Calculated properties

LiCo2S4 in Fd-3m / r2SCAN meta-GGA / magnetic moment per atom: 0.00 μB per atom
KHg2InO4 in P-1 / r2SCAN meta-GGA / volume: 17.3 Å³ per atom
LaRh2Ge2 in I4/mmm / DFT (PBE) / E_f: -0.90 eV per atom
YCo3Zn2 in P6/mmm / DFT (PBE) / volume: 14.8 Å³ per atom
MgAl2Se4 in P3m1 / HSE06 hybrid DFT / E_f: -1.09 eV per atom
NbSeBr in P21/m / r2SCAN+rVV10 / E_f: -1.07 eV per atom
CsVMoCl6 in P3m1 / r2SCAN+rVV10 / density: 3.11 g/cm^3 / cohesive energy E_c: 3.89 eV per atom
Rb2TlTaS4 in I-42m / HSE06 hybrid DFT / calculated bandgap: 3.40 eV
LiYCo4 in F-43m / r2SCAN meta-GGA / density: 6.55 g/cm^3 / cohesive energy E_c: 4.11 eV per atom / total density of states (TDOS) at E_F: 0.622 per eV per atom
LiUCoIr5 in P4/mmm / DFT (PBE) / largest atomic magnetic moment: 1.50 μ_B / magnetization: 0.00 T / Fermi-level spin polarization magnitude: 0.0 % / FM stabilisation energy against the most favourable competing order: -8 meV per magnetic atom
K2ZnP2 in Cmc21 / r2SCAN meta-GGA / volume: 25.2 Å³ per atom
W4MnB3 in I4/mcm / r2SCAN meta-GGA / magnetic moment per atom: 0.00 μB per atom
Ra2BaBr6 in P-62m / HSE06 hybrid DFT / calculated E_g (direct): 4.94 eV
SrCaP2Se6 in R3 / HSEsol / calculated bandgap: 3.39 eV
NaTl2LuF6 in C2/m / r2SCAN meta-GGA / volume: 16.7 Å³ per atom
La5Ru2Pb in I4/mcm / DFT (PBE) / density: 7.77 g/cm^3 / E_hull (compound itself excluded from the hull): -30 meV atom⁻¹ / cohesive energy E_c: 5.09 eV per atom / total density of states (TDOS) at E_F: 1.12 per eV per atom
VNBr2 in C2/m, orbitals: Br N V / r2SCAN+rVV10 / E_exfol: 14.3 meV/Å² / proportion of bromine s states at the top of the valence band of a free-standing single layer: 0.0 % / Br p contribution to the monolayer valence band maximum: 17 % / proportion of nitrogen s states at the top of the valence band of a free-standing single layer: 0.0 % / N p contribution to the monolayer valence band maximum: 0.0 % / proportion of vanadium s states at the top of the valence band of a free-standing single layer: 0.0 %
BaHgGe2Se6 in P1 / r2SCAN+rVV10 / volume: 27.6 Å³ per atom
MnIr2Ga4 in I41/a / r2SCAN meta-GGA / magnetic moment per atom: 0.00 μB per atom
SrCuMnF7 in C2/c / r2SCAN meta-GGA / density: 3.93 g/cm^3 / E_hull (compound itself excluded from the hull): 33 meV atom⁻¹ / cohesive energy E_c: 4.44 eV per atom
VWC2 in P63/mmc / r2SCAN meta-GGA / density: 11.02 g/cm^3 / cohesive energy E_c: 7.33 eV per atom / total density of states (TDOS) at E_F: 0.214 per eV per atom
InTe (indium monotelluride) in Fm-3m / r2SCAN+rVV10 / bulk modulus B: 50 GPa; vs observed: bulk modulus = 69.7 GPa (6-coordinate)
KMnHCl2 in P4/mmm / r2SCAN+rVV10 / largest atomic magnetic moment: 3.76 μ_B / magnetization: 0.00 T / FM stabilisation energy against the most favourable competing order: -81.5 meV per magnetic atom
CsNbCl6 (cesium hexachloroniobate(V)) in F-43m / r2SCAN+rVV10 / E_f: -1.83 eV per atom
Re4B5 in P63/mmc / r2SCAN meta-GGA / calculated bandgap: 0.00 eV
TiV2Si3 in P63/mmc / r2SCAN meta-GGA / density: 4.58 g/cm^3 / cohesive energy E_c: 4.87 eV per atom / total density of states (TDOS) at E_F: 0.66 per eV per atom
MnCr2Te2Se2 in R3m / r2SCAN meta-GGA / volume: 24.4 Å³ per atom
Ba2ThSnO6 in R-3 / HSEsol / E_f: -2.95 eV per atom
Ca2RuSi2 in C2/m / r2SCAN meta-GGA / E_f: -0.62 eV per atom
La2CuMnO6 in P-1 / r2SCAN+rVV10 / magnetic moment per atom: 0.00 μB per atom
Cd3AsI3 in Cm / r2SCAN+rVV10 / E_f: -0.49 eV per atom
RbSc(SO4)2 in C2/m / r2SCAN meta-GGA / magnetic moment per atom: 0.00 μB per atom